Calculated properties

| Formula | Space group | Case | Functional | Result |
|---|---|---|---|---|
| Zr3N2O3 | Cmcm | - | DFT (LDA) | calculated smallest direct gap 2.840 eV |
| Rb2CaMgAs2 | P-4m2 | - | TPSSh | calculated smallest direct gap 1.926 eV |
| GaAl3N2P2 | Pm | uniaxial [001] strain of +4.5% | hybrid DFT (HSE06) | calculated smallest direct gap 1.375 eV |
| MgZn2Te3 | Cmc21 | - | r²SCAN+D3(BJ) | calculated smallest direct gap 2.268 eV |
| Sr2ScSbO6 | I4/m | under biaxial strain of +0.8% in the (110) plane | DD-r²SCANH | calculated smallest direct gap 6.765 eV |
| Al3P2Bi | P-4m2 | using the Al3P2Sb cell parameters | r²SCAN0 | calculated smallest direct gap 1.543 eV |
| AgC2N3 | Pnma | +2% biaxial strain in the (001) plane, other dimensions held | hybrid DFT (HSE06) | calculated smallest direct gap 5.150 eV |
| HfTiN2S | I4mm | +0.5% biaxial strain in the (001) plane | LC-ωPBE+SOC | calculated smallest direct gap 6.472 eV; strain energy 0.683 meV/atom; average of the two in-plane principal stresses (tension taken as positive) 1.210 GPa |
| NaAg3ZrSe4 | P-43m | - | M08-HX | calculated smallest direct gap 4.969 eV |
| MgYScHfO6 | R3 | under biaxial strain of -2.4% in the (0001) plane | MVS | calculated smallest direct gap 5.475 eV |
| SnPtS4 | P-3m1 | - | OFR2 | calculated smallest direct gap 1.550 eV |
| YInW2O8 | P-3m1 | - | hybrid DFT (HSE06) | calculated smallest direct gap 5.306 eV |
| CsKZrF6 | P312 | -1.5% biaxial strain in the (10-10) plane | hybrid DFT (HSE06) | calculated smallest direct gap 8.897 eV |
| Tl2HgSiSe4 | I-42m | under biaxial strain of +1.5% in the (100) plane | MN12-SX | calculated smallest direct gap 1.900 eV |
| Sr2BiSbO6 | R-3 | at 4 GPa | hybrid DFT (HSE06) | calculated smallest direct gap 4.202 eV |
| RbMgSbI6 | P312 | under 4 GPa | GLLB-SC | calculated smallest direct gap 3.498 eV |